First-principles data

r2SCAN+SOC gives the (010) surface of CaZr5N6 [C2/m] (4.9 Å film) (remark: doubtful) a DOS within ~0.2 eV of EF of 0.349 states/eV per atom.

r2SCAN meta-GGA gives the (110) surface of Nb4Mo3Cr [P4/mmm] (film 9.0 angstroms in thickness) (remark: doubtful) a DOS within ~0.2 eV of EF of 0.827 states/eV per atom.

r2SCAN meta-GGA predicts that Y3Ru2Ge4 [C2/m] has a DOS within ~0.2 eV of EF of 0.449 states/eV per atom.

vdW-DF-cx gives the (110) surface of SrMg4 [I4/m] (10.2 Å film) a DOS within ~0.2 eV of EF of 0.751 states/eV per atom.